Calculated properties

r2SCAN+U gives Sr2MnGaO5 [Ima2] a total magnetic moment per atom of 0.00 μB/atom. PBE gives HfRe2 [Fd-3m] a total magnetic moment per atom of 0.00 μB/atom. r2SCAN predicts that Hf5NiOs4 [Cmcm] has a total magnetic moment per atom of 0.00 μB/atom. r2SCAN+U predicts that RbCoCrCl6 [Cm] has a total magnetic moment per atom of 0.67 μB/atom. HSEsol predicts that CsTaSe3 [P63/mmc] has a total magnetic moment per atom of 0.00 μB/atom. r2SCAN predicts that RbBaSrCd6 [Imm2] has a total magnetic moment per atom of 0.00 μB/atom. r2SCAN+D4 gives Th2RhAuBi2 [P-4m2] a total magnetic moment per atom of 0.00 μB/atom. r2SCAN+rVV10 gives LiVN2 [R-3m] a total magnetic moment per atom of 0.00 μB/atom.